Crystal	Space group	Theory	Result
Al5Cu6	Cmmm, #65	r2SCAN meta-GGA	DOS at EF 0.20 per eV per atom
UMnLi2Cl8	P2/m, #10	r2SCAN+U+rVV10	E_hull 49 meV atom⁻¹; crystallographic density Dx 3.48 g/cm3; SOC-corrected formation energy -1.934 eV per atom